Simulation summary

At the r2SCAN+rVV10 level, Pb$_2$AuBr$_6$ [P2$_1$/c, no. 14] shows a barycentre of the filled part of the Br 4p band referenced to the valence band edge E$_v$ of -2.57 eV. According to r2SCAN+rVV10, CsGd$_2$CuSe$_3$S [Cmcm, no. 63] has a barycentre of the filled part of the Cu 3d band referenced to the valence band edge E$_v$ of -1.73 eV, an occupation n_4p per Se atom of 4.8, a barycentre of the filled part of the Se 4p band referenced to the valence band edge E$_v$ of -2.45 eV, an occupation n_3p per S atom of 4.9 and a barycentre of the filled part of the S 3p band referenced to the valence band edge E$_v$ of -2.99 eV. According to r²SCAN, AgCu$_2$PSe$_4$ [I-42m, no. 121] has a barycentre of the filled part of the Se 4p band referenced to the valence band edge E$_v$ of -3.82 eV. At the r²SCAN level, K$_2$LaNb$_6$Cl$_{18}$ [R-3, no. 148] shows a barycentre of the filled part of the Nb 4d band referenced to the valence band edge E$_v$ of -3.58 eV, an occupation n_3p per Cl atom of 5.4 and a barycentre of the filled part of the Cl 3p band referenced to the valence band edge E$_v$ of -5.20 eV.